We ran DFT-r2SCAN on filled skutterudite LaPt<sub>4</sub>Ge<sub>12</sub> (after r2SCAN structural relaxation) and found that its resistivity–mean free path product, constant-λ approximation is 17.0 ×10⁻¹⁶ Ω m².
We ran optB88-vdW//rev-vdW-DF2 on monoclinic MoO<sub>2</sub> (remark: not checked against measurements) and found that its formation energy per atom is -2.19 eV/atom. Experiment gives it a formation enthalpy of -588.9 kJ/mol (298 K).